LiAsO₂ [P2₁] by r2SCAN, of the electrons alone, at long wavelengths → refraction index 1.796, n_max − n_min 0.187
AlB2-type BaGa₂ by r2SCAN+rVV10 → largest principal value of the plasma frequency tensor 3.44 eV, ħω_p,max − ħω_p,min 1.65 eV